Calculated properties

At the MACE-MPA-0 (machine-learned potential) level, Sr<sub>2</sub>Li<sub>2</sub>AsPO<sub>8</sub> (space group No. 38) shows a lowest ω<sub>opt</sub>(Γ) (< 0 if imaginary) of -151.2 cm-1.